DFT results

At the PET-OMat-S (machine-learned potential) level, a Ru(Fe) center in TaFe₄Rh (space group F-43m) (1 in every 16 substituted) shows a substitutional energy of 0.42 eV.

According to r2SCAN+D3(BJ)-ATM, a Sn(Al) center in Sr₂AlBiO₆ (space group P2₁/c) (1 in every 4 substituted) has a substitutional energy of 3.58 eV.

At the SevenNet-l3i5 (machine-learned potential) level, a Cu(Ga) center (site 1 of 2) in hexagonal Ga₂S₃ (space group P6₁) (1 in every 12 substituted) shows a substitutional energy of 2.00 eV.

According to GAM, a Se(Ag) center in β-AgAlO₂ (1 in every 8 substituted) (remark: doubtful: it includes the strain energy of another functional's geometry) has a substitutional energy of 2.20 eV.

According to SevenNet-l3i5 (machine-learned potential), a Pb(Mg) center (site 5 of 7) in Mg₁₄ZrAl (space group Amm2) (1 in every 28 substituted) has a substitutional energy of -0.06 eV.

At the r2SCAN+rVV10 level, a C(P) center in SrGe₂P₂ (space group R-3m) (1 in every 14 substituted) shows a substitutional energy of 2.46 eV.

At the DFT-HSE06 level, a Te(S) center in Zr₂S (space group P-3m1) (1 in every 9 substituted) shows a substitutional energy of 3.08 eV.

According to DFT-HSE06, Al substituting for Sn (next to 2 Si and 2 Sn) in Sn4Ge3Si9 (space group Pm) (1 in 8) (remark: doubtful: it includes the strain energy of another functional's geometry) has a substitutional energy of 0.24 eV.

At the DFT-r2SCAN level, In substituting for Cm in CmO2 (space group Fm-3m) (1 in 8) shows a substitutional energy of 5.90 eV.

According to r2SCAN+SOC, a Ti(Ta) center (next to 2 Ir and 6 W) in Ta₄W₃Ir (space group Pmmm) (1 in every 16 substituted) (remark: doubtful: it includes the strain energy of another functional's geometry) has a substitutional energy of -0.03 eV.

According to DFT-r2SCAN, a Na(Sr) center in SrCa₂Cu₂ (space group P4/mbm) (1 in every 6 substituted) has a substitutional energy of 0.14 eV.

According to SevenNet-l3i5 (machine-learned potential), a Fe(Pt) center in Hf₆PtSn (space group Pm-3) (1 in every 4 substituted) has a substitutional energy of 1.93 eV.